crystal; method; r_max(C–F), adsorbate-internal bonds [Å]
BOC(CF₃)(CHC(CF₃)(O)) on Rh(100); rev-vdW-DF2; 1.36